Simulation summary

amorphous HfO₂ with a surface fluorine density of 6.7 nm⁻², surface Hf atom (bonded to 5 O and F, and to F of the adsorbate; 3.1 Å below the adsorbate-free surface's top heavy atom) beside intact adsorbed BF3, at a coverage of 0.84/nm²
functional: r2SCAN ΔSCF on r2SCAN+rVV10 geometries
remark: its lab check passed, but had no case like this; one small patch, and a learned potential made the glass; the surface is metastable, as it has a lower form; less sure for a transition metal in a compound
Hf 4f7/2 core-level shift with respect to the substrate line: 0.91 eV
Hf 4f7/2 BE shift from the substrate line (initial-state part only): 0.74 eV
Hf 4f7/2 final-state shift vs. the substrate line: 0.17 eV